Task: estimate the BEEF-vdW result for ordered InAs0.25Sb0.75 (P3m1, No. 156).
Answer: DOS within ~0.2 eV of EF 0.053 states/eV per atom

Task: estimate the HISS result for the Pd-Au-Zn compound Pd2AuZn3 (P4/mmm, No. 123) (at 2.5 GPa).
Answer: DOS within ~0.2 eV of EF 0.196 states/eV per atom

Task: estimate the DFT (PBEsol) result for LaCo2Ge2 (lanthanum cobalt germanide) (I4/mmm, No. 139).
Answer: DOS within ~0.2 eV of EF 0.888 states/eV per atom

Q: What does hybrid DFT (HSE06) give for φ-In2Ag (I4/mcm, No. 140) (-2% biaxial strain in the (001) plane)?
A: The DOS within ~0.2 eV of EF is 0.350 states/eV per atom and the mean in-plane normal stress in the tension-positive convention is -1.232 GPa.

Q: What does DFT (LDA) give for CaNi2P2 (calcium nickel phosphide) (I4/mmm, No. 139)?
A: The DOS within ~0.2 eV of EF is 0.436 states/eV per atom.

Task: estimate the DFT (r2SCAN) result for the Ba-Au compound BaAu3 (R-3m, No. 166).
Answer: DOS within ~0.2 eV of EF 0.262 states/eV per atom, orientationally averaged unscreened plasma frequency 4.345 eV, intraband plasma energy for polarisation parallel to the basal plane 5.159 eV, free-carrier plasma energy in the c direction 1.848 eV, mean ρ0 × λ over crystal directions 23.59 10⁻¹⁶ Ω m² and ρλ perpendicular to the c-axis 17.30 10⁻¹⁶ Ω m²

Q: What does hybrid DFT (HSE06) give for HfTaSi2 (hafnium tantalum silicide) (P4/mmm, No. 123)?
A: The DOS within ~0.2 eV of EF is 0.512 states/eV per atom and the mean Fermi velocity ⟨vF⟩ is 5.560 10⁵ m/s.

Q: What does hybrid DFT (HSE06) give for Hf5ZrGa2N2 (Amm2)?
A: The DOS within ~0.2 eV of EF is 0.378 states/eV per atom.

Q: What does optB88-vdW give for the Nb-W-Au compound Nb2WAu2 (I4/mmm, No. 139)?
A: The DOS within ~0.2 eV of EF is 0.563 states/eV per atom.

Q: What does DFT (LDA) give for MoGaN2 (molybdenum gallium nitride) (P3m1, No. 156)?
A: The DOS within ~0.2 eV of EF is 0.545 states/eV per atom and the mean Fermi velocity ⟨vF⟩ is 3.214 10⁵ m/s.

Task: estimate the DFT (r2SCAN) result for CoNiZn2 (P4/mmm).
Answer: DOS within ~0.2 eV of EF 0.319 states/eV per atom, mean Fermi velocity ⟨vF⟩ 5.848 10⁵ m/s, spin polarization near EF -9.14 % and largest atomic spin magnetic moment 1.647 Bohr magnetons

Task: estimate the rev-vdW-DF2 result for the Sc-Pd-Ni-Cu compound Sc4PdNi2Cu (R-3m, No. 166) (+1.5% shear strain between [0001] and [1-100]).
Answer: DOS within ~0.2 eV of EF 0.683 states/eV per atom